Calculated properties

We ran r2SCAN on Ir substituting for Pb in tetragonal PbTiO3 (space group P4mm) (1 in 8) and found that its unit cell dimension a is 3.869 Å. We ran r²SCAN+D3(BJ) on Br substituting for Se (site 1 of 2) in rhombohedral InSe (1 in 14) and found that its unit cell dimension a is 4.047 Å, its cell parameter along the c axis is 25.27 Å, its average distance from the impurity site to the 3 nearest atoms is 2.837 Å and its volume change per atom is 1.127 %. We ran r2SCAN on Mo substituting for vanadium in VW (space group No. 221) (1 in 16) and found that its unit cell dimension a is 3.072 Å, its average distance from the impurity site to the 8 nearest atoms is 2.675 Å and its volume change per atom is 0.582 %. We ran r2SCAN on Li substituting for Cd in CdHgSeTe (space group No. 160) (14.3% Li) and found that its unit cell dimension a is 4.461 Å, its cell parameter along the c axis is 22.08 Å, its average distance from the impurity site to the 4 nearest atoms is 2.637 Å and its volume change per atom is -1.821 %.